With r2SCAN, we obtain for the (110) surface of NbVFe2 (P4/mmm) (3.9 Å film) (remark: doubtful) a work function of 4.21 eV.
With WC, we obtain for the (10-10) facet of Cr-Al compound Cr2Al (P-3m1) (slab thickness = 14.1 Å) a work function of 3.74 eV.
With HSE06, we obtain for a (101)-oriented La3Cu4P4O2 surface (I4/mmm) (slab thickness = 11.8 Å) (remark: doubtful) a work function of 4.27 eV.
Calculations on the (100) facet of Ti2Si (titanium silicide) (I4/mcm) (slab thickness = 6.1 Å) with PBEsol yield a work function of 3.12 eV.
Calculations on the (010) facet of Mn-Ni compound MnNi5 (Cmmm) (slab thickness = 15.7 Å) with PBEsol yield a work function of 4.91 eV.
With PBEsol, we obtain for the (010) facet of Sr-Ir-Au-In compound Sr2IrAuIn4 (Amm2) (slab thickness = 6.7 Å) a work function of 3.37 eV.
With r2SCAN, we obtain for a (10-11) slab of Zn-Al compound Zn4Al (~10 Å thick ({733} of the parent cubic lattice)) a work function of 4.24 eV.
Calculations on the (11-20) facet of Sc-Pd-Au-In compound Sc4Pd2AuIn (R-3m) (slab thickness = 9.5 Å) with r2SCAN yield a work function of 3.65 eV.
With r2SCAN+D3(BJ)-ATM, we obtain for the (10-10) facet of Y-Zn-Ga compound YZn2Ga (P6_3/mmc) (slab thickness = 7.4 Å) a work function of 3.00 eV.
With HSE06, we obtain for the (110) surface of Au2Al (Fm-3m) (4.2 Å film) a work function of 4.71 eV.
Calculations on the (101) facet of LaNi4Si2 (lanthanum nickel silicide) (I4/mcm) (slab thickness = 12.8 Å) with HSE06 yield a work function of 3.46 eV.
With BEEF-vdW, we obtain for a (11-20)-oriented Gd2CCl surface (R-3m) (slab thickness = 7.3 Å) a work function of 3.05 eV.
Calculations on the (110) surface of ScAg8Zn2 (C2/m) (11.9 Å film) with optPBE-vdW yield a work function of 4.37 eV.
With BLYP, we obtain for the (110) surface of Ti5Mn4Co (P4/mmm) (8.3 Å film) (remark: doubtful) a work function of 3.48 eV.
With r2SCAN, we obtain for a (100)-oriented alpha-Sr2VO4 surface (I4/mmm) (slab thickness = 3.8 Å) a work function of 1.84 eV.
Calculations on the (010) facet of UFeSi (uranium iron silicide) (Pnma) (slab thickness = 5.8 Å) with LDA yield a work function of 4.21 eV.
With r2SCAN, we obtain for the (11-20) facet of Ru-Pt-Ni compound Ru2PtNi (R3m) (slab thickness = 6.7 Å) a work function of 4.64 eV.
With PBEsol, we obtain for the (001) surface of Ir2Ni (Pnma) (11.8 Å film) a work function of 5.15 eV.
With LDA, we obtain for the (100) facet of YOs2Si2 (yttrium osmium silicide) (I4/mmm) (slab thickness = 8.2 Å) a work function of 4.76 eV.
Calculations on an As dopant on an O site (next to 1 Cu) in a sheet of Sn3CuO4 (tin copper oxide) (dopant: As, 6.25%) with PBEsol (remark: doubtful) yield a work function of 4.77 eV.
Calculations on the (111) surface of Ni2As (Fm-3m) (9.3 Å film) with BLYP yield a work function of 4.43 eV.
With BLYP, we obtain for the (001) surface of ScHf4N4 (I4/m) (6.7 Å film) a work function of 1.76 eV.
Calculations on the (11-20) surface of SrMgPd2 (R-3m) (9.0 Å film) with PBEsol yield a work function of 3.55 eV.
Calculations on the (11-20) surface of Nb4InC2P (P-6m2) (8.0 Å film) with HSEsol yield a work function of 3.83 eV.